First-principles data

formula, case, method, remark, lower limit of log10 of the uptake rate on W(110) over that on SiO2 (150 °C), lower limit of log10 of the uptake rate on W(110) over that on SiO2 (250 °C), lower limit of log10 of the uptake rate on W(110) over that on SiO2 (350 °C), upper limit of log10 of the uptake rate on W(110) over that on SiO2 (150 °C), upper limit of log10 of the uptake rate on W(110) over that on SiO2 (250 °C), upper limit of log10 of the uptake rate on W(110) over that on SiO2 (350 °C)
clean W(110) vs. amorphous SiO2 with 4.1 OH/nm², "initial uptake of isopropoxodimethylaluminium after the inhibitor bis(dimethylamino)dimethylsilane (100 Pa; a full layer wherever it stays), precursor partial pressure 10 Pa", transition-state theory on optB88-vdW//r²SCAN+rVV10 (no better than guessing on published processes), "r2SCAN+rVV10 missed its lab check on sticking probabilities; first steps on ideal surfaces, not a film's selectivity; one patch of a glass that a learned potential made; the limits are for a further step that takes 1 s or no time; the reference surface relaxed to a lower form; the slab has a lower form; this approach missed its lab check on selectivity; uptake on SiO2 is rough; uptake on W(110) is rough", -10.4, -11.6, -11.8, -8.6, -7.7, -6.4